In₂AgSn₂ (space group P3m1) was studied in DFT-r2SCAN, where its heat of formation equals 0.08 eV per atom.

Mg₃La₃Sc₃CdIn₂ (space group Imm2) was studied in r2SCAN+SOC (remark: doubtful: it includes the strain energy of another functional's geometry), where its mixing enthalpy with respect to F4̄3m MgLaScIn and F4̄3m MgLaScCd equals -3.084 meV/atom.

baddeleyite-type titanium dioxide was studied in DD-RSH-CAM, where its calculated Eg (direct) equals 4.711 eV. As measured, TiO2 (anatase, I41/amd) has a smallest direct gap of 3.5 eV.

Ga3BiSe4Te2 (space group Cm) was studied in rVV10, where its heat of formation equals -0.34 eV per atom.

Within r2SCAN+SOC, V₇Cu (space group Im3̄m) is found to have a density of electronic states g(E) within roughly 0.2 eV on either side of the Fermi level of 1.301 states/eV per atom.

Within PBEsol+DMFT, Sr₂Ni₃ (space group P3̄m1) is found to have a largest persistent d-electron local moment in the paramagnet of 0.178 μB, a largest equal-time local magnetic moment of any d shell of 0.981 μB and an effective mass enhancement of 1.642.

InAlN2 (space group R3m) was studied in DFT-PBEsol (remark: without LO-TO splitting), where its highest-frequency Γ mode without LO–TO splitting equals 769 cm⁻¹.

Within DFT-PBEsol, Mo₂AuC (space group R3m) is found to have an orientation-averaged ρλ product of 9.330 10⁻¹⁶ Ω m², an ab-plane ρ × λ of 8.379 10⁻¹⁶ Ω m², a ρ0 × λ (∥ c) of 12.07 10⁻¹⁶ Ω m², a Poisson's ratio (Voigt–Reuss–Hill average) of 0.345, a longitudinal acoustic velocity (polycrystalline average) of 5.254 km s⁻¹ and a shear sound speed (polycrystalline) of 2.555 km s⁻¹.

Cd₅SSe₂Te₂ (space group R3m) was studied in DFT-PBEsol, where its bulk modulus equals 48 GPa.

Within DFT (LDA), Y₂AlN₃ (space group Immm) is found to have a calculated E_gap of 0.47 eV.

GaGeO₃ (space group P3̄1m) was studied in DFT-r2SCAN, where its lowest Γ-point phonon frequency excluding acoustic modes (imaginary reported as negative) equals 176.7 cm⁻¹, its directionally averaged lattice thermal conductivity κL at 300 K equals 37.03 W m⁻¹ K⁻¹, its κL (⊥ c, 300 K) equals 44.34 W m⁻¹ K⁻¹ and its isotropic average of the lattice thermal conductivity tensor at 300 K in the absence of isotopic disorder equals 37.97 W m⁻¹ K⁻¹.

Within DFT-r2SCAN, Ti₂CuAg₃ (space group P6̄m2) is found to have a mass density of 8.369 g/cm³, a mean nearest-neighbour distance of 2.604 Å, a lattice parameter a of 4.558 Å, a unit cell dimension c of 5.326 Å, a Cu–neighbour distance averaged over the 11 closest atoms of 2.797 Å and an Ag–neighbour distance averaged over the 11 closest atoms of 2.815 Å.

Within DFT-r2SCAN, Sn₂Ge₄SiC (space group Fmm2) is found to have a mean atomic volume of 21.9 Å3/atom.

Within GLLB-SC, YGaF₆ (space group Fm3̄m) (ε_biax = +1% in the (001) plane) is found to have a calculated Eg (direct) of 11.67 eV.

MgZnO₂ (space group C2/m) (-3% strain along [010], no Poisson relaxation) was studied in MACE-MPA-0+D3(BJ) (machine-learned potential), where its strain energy per atom equals 8.550 meV/atom and its longitudinal stress in uniaxial tension (+) or compression (−) equals -9.691 GPa.

Within DFT-r2SCAN, rock-salt MgSe (space group Fm-3m) (+3.6% uniaxial strain along [001]) is found to have a mean atomic volume of 20.9 Å3/atom.

Within AFQMC, KLiBe₂P₂ (space group C2/m) is found to have a cohesive energy (E_coh) of 3.367 eV per atom.

Within DFT (LDA), CaBeZnTe3 (space group P3m1) is found to have a calculated E_gap of 1.29 eV.

Ga₆N₂P₂SbAs (space group P1) was studied in DFT-PBEsol, where its bulk modulus equals 91 GPa.

Within DFT-HSE06, Sc3Ru2Ir (space group P4/mmm) is found to have a calculated E_gap of 0.00 eV.

Within TM, TiMoPtNi (space group Pmmm) (same cell size and shape as VMoPtNi) is found to have a calculated E_gap of 0.00 eV.

Within MACE-MPA-0 (machine-learned potential), ZnAl₄P₄S (space group R3m) is found to have a mean atomic volume of 20.7 Å3/atom.

In₄AsN₂P (space group Cm) was studied in DFT-r2SCAN, where its maximum zone-centre vibrational frequency of the computational cell equals 487.9 cm⁻¹ and its mixing enthalpy with respect to Cm In₄N₃P and Cm In₄As₃P equals 93.56 meV/atom.

β-iron monoboride (space group Pnma) was studied in DFT-PBEsol, where its total magnetic moment per atom equals 0.55 μB/atom. As measured, FeB (Pnma) has a saturation moment per atom of 0.56 μB (extrapolated to 0 K).

Within r2SCAN+D3(BJ)-ATM, CsRb₃H₄Se₄ (space group P1) (-2% axial strain in the [100] direction) is found to have an orientationally averaged electronic relative permittivity εr,∞ of 2.878 and a static refractive index n(0) averaged over directions of 1.696.

Au₄Cu (space group I4/mmm) was studied in DFT-HSE06, where its mean atomic volume equals 16.5 Å3/atom.

Within DFT-r2SCAN, TlInSeCl6 (space group I-4) is found to have an orientationally averaged electronic relative permittivity εr,∞ of 4.513 and a static refractive index n(0) averaged over directions of 2.124.

Mg₃Hf₂ZrPd₆ (space group Immm) was studied in PET-OMAD-S (machine-learned potential), where its bulk modulus equals 130 GPa.

YCuIn (space group C2/m) was studied in DFT-PBEsol, where its heat of formation equals -0.41 eV per atom.

Within DFT-PBEsol, MgSc2O4 (space group Cmcm) is found to have a lowest Γ-point phonon frequency excluding acoustic modes (imaginary reported as negative) of -35.74 cm⁻¹, an orientationally averaged electronic relative permittivity εr,∞ of 4.563 and a static refractive index n(0) averaged over directions of 2.136.

Within LDA+U, MgBeZn2Te4 (space group R3m) is found to have a harmonic mean of the directional hole effective masses of 0.328 mₑ.

Within DFT (LDA), Ra₃SrO₄ (space group Cmmm) is found to have a heat of formation of -2.72 eV per atom.